Computed values

BaNpO3 (Pm-3m)
functional: TM
largest local spin magnetic moment μ_spin: 3.066 μB

Ba₂GeO₄ (Ama2)
functional: DFT-HSE06
theoretical lowest direct band-gap energy E_dir: 5.259 eV

FeCo₃Pt₃ (R3m), on the lattice of FeCo3Ni3
functional: PBEsol+DMFT
max. long-lived d moment (PM state): 0.754 μB
instantaneous d-shell moment (maximum over sites): 1.955 μB
quasiparticle mass enhancement: 1.715

SnBi₂Se₂Te₂ (I4̄m2)
functional: PET-OMat-S (machine-learned potential)
softest optical mode frequency at q = 0 (negative if unstable): -105.2 1/cm